DFT results

optB86b-vdW run on Pd₂AuTe₆(21̄1̄1) surface (space group P3̄1m) finished: γ_surf = 0.5 J m-2
DFT-r2SCAN run on Cu₉Au₅(710) surface (space group C2/m) finished: γ_surf = 1.2 J m-2
DFT-r2SCAN run on Zr₈O₂N₃(111) surface (space group C2/m) finished: γ_surf = 1.8 J m-2
DFT-r2SCAN run on Y₂In(111) surface (space group Pnma) finished: γ_surf = 1.2 J m-2
DFT-r2SCAN run on YMg₂Cu₉(101̄3) surface (space group P6₃/mmc) finished: γ_surf = 1.5 J m-2
DFT-r2SCAN run on RhSi₂O(PO₄)₃(101̄1) surface (space group P321) (remark: may be polar) finished: γ_surf = 1.3 J m-2
DFT-r2SCAN run on TiW₃B₄(001) surface (space group Amm2) finished: γ_surf = 3.1 J m-2
DFT-r2SCAN run on Ti₃Mo₃B₄(001) surface (space group Amm2) finished: γ_surf = 3.4 J m-2